Computed values

Crystal  Space group  Method  Formation energy [eV/atom]  experimental value
Ti2ReO6  P4_2/mnm  r2SCAN meta-GGA  -2.66  -
SrBi2O6  P-31m  r2SCAN meta-GGA  -1.49  -
MnCo2Ir  Pmmm  r2SCAN meta-GGA  -0.15  -
CaCu2O3  Pmmn  r2SCAN meta-GGA  -1.57  -
SrCoO2F  P21  r2SCAN+U  -2.42  -
LaSc2NbS6  P2_1/m  r2SCAN+rVV10  -2.00  -
YNb3C3  Pm-3m  r2SCAN meta-GGA  -0.24  -
Sc3TiO2N2  P4/mmm  r2SCAN meta-GGA  -2.61  -
ScCr2As2  Pnma  r2SCAN+rVV10  -0.60  -
Sr3La2As4  C2/m  r2SCAN meta-GGA  -1.53  -
AsTeF  P2  r2SCAN+rVV10  -1.01  -
Ta3Os2C3  I4/mmm  r2SCAN meta-GGA  -0.40  -
Zn3InGaN4  P1  r2SCAN meta-GGA  -0.16  -
IrAsS3  P2_1/c  r2SCAN+rVV10  -0.24  -
Mo4RhB4  Pmmm  r2SCAN meta-GGA  -0.30  -
TcAg2Zn  P-3m1  r2SCAN meta-GGA  0.02  -
Cr2CuAs2  Immm  r2SCAN+rVV10  -0.29  -
Sr2NiGa5Si  Amm2  r2SCAN meta-GGA  -0.49  -
FeSbO3  R-3  r2SCAN+U+rVV10  -1.55  -
P3O7  Pnma  r2SCAN+rVV10  -2.11  -
delta-gallium oxide  -  r2SCAN+U  -2.14  Ga2O3 (C2/m): formation enthalpy -261 kcal/mol (298 K)
AlTaWO7  P2_1/c  r2SCAN+rVV10  -2.87  -
Mg3O2(SeO3)  P2_1/c  r2SCAN+rVV10  -2.29  -
YBiO  Cmcm  r2SCAN+rVV10  -2.32  -